First-principles data

InGaZnO<sub>4</sub> in a low-density amorphous state at 5.53 g/cm³, In atom (bonded to 6 O at 2.11 to 2.62 Å), non-defective cell, melt-quench realization 7 by r2SCAN with semicore states (remark: such values missed their lab check, which had only other elements; a learned potential made the glass) -> ¹¹⁵In NMR quadrupolar coupling parameter C_Q -101 MHz